DFT results

Pt2Sn (I4/mmm) was studied in r2SCAN+rVV10, where its ΔEf equals -0.39 eV atom⁻¹. O6RuY2Zn (Ibca) was studied in r²SCAN, where its mass per unit volume equals 5.69 g/cm³, its E_hull (compound itself excluded from the hull) equals 163 meV atom⁻¹ and its atomisation energy per atom equals 5.80 eV atom⁻¹. B2O9S2 (C2) was studied in diffusion Monte Carlo on cohesion (with LDA's fixed nodes), where its DMC cohesive energy equals 5.01 eV atom⁻¹. Co2MnO4Zn (Pmc2_1) was studied in r2SCAN+U, where its ΔEf equals -1.53 eV atom⁻¹. The (11-20) surface plane of Hf5MnSb3 (P6_3/mcm) was studied in r²SCAN, where its vacuum work function equals 4.22 eV. The (10-14) surface plane of As2NiY2 (P6_3/mmc) (no spin) was studied in r²SCAN, where its vacuum work function equals 3.48 eV. Within r2SCAN+rVV10, Cu2O4SnZn (I-42m) is found to have a ΔEf of -1.00 eV atom⁻¹. Ge2Li24Ni9O25 (P-31m) was studied in r2SCAN+U, where its bulk modulus B0 equals 109 GPa.